crystal, symmetry, functional, remark, energy of mixing from Rb2Sn2O3 and K2Sn2O3 in the R-3m structure [meV/atom]
Sn2RbKO3, R-3m, DFT-PBEsol, doubtful: the cell and its end members may not have kept one structure, 4.029